DFT results

rock-salt ScAs [Fm-3m]
functional: PBEsol
density of states at the Fermi level: 0.131 states/eV per atom
shear modulus (Hill average): 58.33 GPa
Young's modulus (Hill average): 144.8 GPa
elastic constant C11: 215.2 GPa
elastic constant C12: 32.06 GPa
elastic constant C44: 42.79 GPa

MnCd3O4 [Pm-3m]
functional: r2SCAN
remark: not the ground state
density of states at the Fermi level: 0.068 states/eV per atom
spin polarisation near the Fermi level: 87.93 %
largest spin moment on one atom: 4.574 μB

L12 Pt3In, biaxial ε_∥ = -0.8%, (111) plane
functional: LDA
density of states at the Fermi level: 0.778 states/eV per atom
mean Fermi velocity: 3.945 10⁵ m/s
energy relative to the unstrained cell: 2.540 meV/atom
mean in-plane stress, positive in tension: -3.317 GPa

cubic Sn3C5 [P-43m]
functional: r2SCAN
density of states at the Fermi level: 0.115 states/eV per atom

tetragonal SrCuNiAs2 [I-4m2]
functional: PBEsol
density of states at the Fermi level: 0.381 states/eV per atom

tetragonal CSi3 [P-4m2]
functional: GFN1-xTB (tight binding)
density of states at the Fermi level: 0.095 states/eV per atom

hexagonal Ta2NbN3 [P-62m], external pressure of 4 GPa
functional: r2SCAN
density of states at the Fermi level: 0.101 states/eV per atom

AgInSe2 [P3m1]
functional: LDA
density of states at the Fermi level: 0.210 states/eV per atom

tetragonal MoWO5 [I4mm]
functional: PBE
density of states at the Fermi level: 0.410 states/eV per atom

tetragonal MnCo [P4/mmm], biaxial ε_∥ = -3%, (110) plane
functional: PBEsol
density of states at the Fermi level: 1.080 states/eV per atom
mean Fermi velocity: 3.649 10⁵ m/s
spin polarisation near the Fermi level: 35.36 %
largest spin moment on one atom: 0.825 μB
energy relative to the unstrained cell: 28.61 meV/atom
mean in-plane stress, positive in tension: -15.84 GPa

face-centered cubic iridium
functional: LDA
density of states at the Fermi level: 0.882 states/eV per atom
mean Fermi velocity: 8.311 10⁵ m/s
shear modulus (Hill average): 252.5 GPa
Young's modulus (Hill average): 627.5 GPa
elastic constant C11: 674.7 GPa
elastic constant C12: 271.9 GPa
experiment: shear modulus = 210 GPa (fcc, 298 K, annealed), Young's modulus = 528 GPa (fcc), C11 = 580 GPa (single crystal, 300 K), C12 = 242 GPa (single crystal, 300 K)

tetragonal NbW [I4_1/amd]
functional: TPSS
density of states at the Fermi level: 0.674 states/eV per atom

Ga2NP [P3m1], +1.5% biaxial strain in the (0001) plane
functional: PBE
density of states at the Fermi level: 0.092 states/eV per atom
energy relative to the unstrained cell: 4.558 meV/atom
mean in-plane stress, positive in tension: 3.019 GPa

anti-NiAs-type niobium mononitride, P63/mmc starting geometry
functional: r2SCAN
density of states at the Fermi level: 0.176 states/eV per atom
mean Fermi velocity: 4.692 10⁵ m/s